Simulation summary

compound  symmetry  system  functional  volume [Å³/atom]
Ga$_{2}$CO  P3m1  -0.5% uniaxial strain parallel to [11$\bar{2}$0]  PET-OMat-S (machine-learned potential)  12.7
TiW  P4/mmm  -  GGA-PBEsol  16.0